Computed values

formula  system  functional  Wiberg bond index (WBI) for the Sn-N bond to the departing group
the third transition state in the aqueous cleavage of the Sn-N bond of Sn(OH)3-NHSn(OH)3 (a cluster model of the oxidised surface of a nitride of Sn) by HF2⁻  3 further explicit waters, etchant at 1 mol/L, a path on which the metal first binds the new group; at this point: Sn-N breaks  ωB97M-V/SMD//B3LYP-D4  0.07